At the LAK on r²SCAN geometries level, a Zn atom (bonded to 6 O; 2.58 Å from the defect) at interstitial H (charge +1; as a hydroxyl; nearest metals Zn at 2.3 Å, Zn at 2.3 Å, Zn at 2.6 Å, Zn at 2.6 Å and In at 2.8 Å) in glassy InGaZnO₄ (remark: such values missed their lab check; a learned potential made the glass) shows a C_Q (e²qQ/h) of ⁶⁷Zn of -23.0 MHz.